Calculated properties

compound, case, functional, remark, isotropic ¹¹⁹Sn hyperfine coupling constant A_iso [MHz], anisotropic ¹¹⁹Sn hyperfine coupling constant b (A∥ = a + 2b) [MHz]
rutile SnO2, "Au_Sn, charge 0, spin 1/2, about C2h symmetry, nucleus: Sn with 6 O at 2.05 to 2.07 Å, 5.73 Å from the atom with the most spin, mean of 4 alike", PBEsol on HSE06 geometries, the isotropic part lacks core polarization, 6.02, 0.34